[r2SCAN + T-matrix and Boltzmann transport] bixbyite In2O3 (Ia-3), substitutional S on the O site (S(O)), neutral, defect concentration 1 × 10²⁰ cm⁻³ (remark: this method missed its lab check): lattice thermal conductivity at 300 K (free paths limited by boundaries to 20 nm) = 3.51 W/(m K), lattice thermal conductivity at 300 K (free paths limited by boundaries to 100 nm) = 5.73 W/(m K), lattice thermal conductivity at 300 K (free paths limited by boundaries to 1000 nm) = 9.62 W/(m K)
[transition-state theory on optB88-vdW//r2SCAN+rVV10] pristine Co(0001), reaction WF6 → WF5* + F*, lateral cell area 0.84 nm², under 10 Pa of gas (remark: r2SCAN+rVV10 missed its lab check on sticking probabilities; a higher saddle may lie on the way): Arrhenius activation energy of the reaction from the adsorbed state (250 °C) = 0.03 eV, log10 of the rate constant of the reaction from the adsorbed state in s⁻¹ (250 °C) = 12.5, log10 of the reverse rate constant in s⁻¹ (250 °C) = 9.5, log10 of the forward rate per site in s⁻¹, ignoring the reverse reaction (250 °C) = 2.0
[r2SCAN] amorphous InGaZnO4 of low density (5.53 g/cm³), O atom (bonded to 3 In and 1 Ga; 3.90 Å from the defect) at an O vacancy (charge +2; the missing O was bonded to 3 In and 1 Ga; nearest metals Ga at 2.1 Å, In at 2.3 Å, In at 2.6 Å, In at 2.6 Å and Ga at 3.3 Å) (remark: such values missed their lab check; a learned potential made the glass; includes a lasting rearrangement of the glass; the sign means little, as η is near 1): quadrupole coupling C_Q of ¹⁷O = -2.05 MHz, field-gradient asymmetry η = 0.92
[r2SCAN with semicore states] amorphous In-Ga-Zn oxide (In:Ga:Zn = 10:1:1), O atom (bonded to 2 In, 1 Ga and 1 Zn at 1.87 to 2.43 Å), defect-free, quenched sample 4 (remark: such values missed their lab check; a learned potential made the glass): quadrupole coupling C_Q of ¹⁷O = 2.02 MHz
[RPBE//PBE0-D3(BJ)] gas-phase reaction Ir(EtCp)(cod) → IrH(cod) + cyclo[C(CHCH3)CHCHCHCH], cod: 1,5-cyclooctadiene (remark: not checked against measurements): reaction enthalpy at 298 K = 239.3 kJ/mol
[r2SCAN] CoSi (P213), free-standing wire, 0.98 nm across and running along [111],, 54 atoms/cell, cell formula Co27Si27, 300 K, I ∥ wire axis (remark: not checked against measurements; partly reconstructed from the ideal cut; magnetic here, unlike the bulk, perhaps spuriously; the k-mesh may miscount a channel): ballistic conductance = 0.951 G₀, ballistic conductance per cross-sectional area = 0.0984 ×10¹⁵ S/m², ratio to the bulk's ballistic conductance per area = 1.46, ratio to the bulk's conductivity (at the same constant relaxation time) = 1.16, share of the ballistic conductance in the majority spin channel = 91 %
[PBEsol on rescaled r2SCAN geometries] NiAl (Pm-3m), cleavage on the (310) plane, cut between atomic planes 0.90 Å apart, with Ni and Al outermost on both sides (remark: not checked against measurements; may be of another magnetic state): relaxed work of separation (both faces together, in the 1×1 cell) = 4.78 J/m², rigid work of separation (both faces together, unrelaxed) = 5.03 J/m², peak traction (in rigid separation, estimated at r2SCAN's peak opening) = 27.3 GPa
[RPBE on rescaled r2SCAN geometries] Cu (Fm-3m), unsupported (111) film with a thickness of 4.95 nm, made, d = 24 ML, current parallel to [1-21], T = 300 K (remark: not checked against measurements): ballistic conductance per width (Fermi level shifted by -0.2 eV) = 66.3 G₀/nm, ballistic conductance per width (Fermi level shifted by -0.1 eV) = 66.7 G₀/nm, ballistic conductance per width (Fermi level shifted by +0.1 eV) = 67.5 G₀/nm, ballistic conductance per width (Fermi level shifted by +0.2 eV) = 67.6 G₀/nm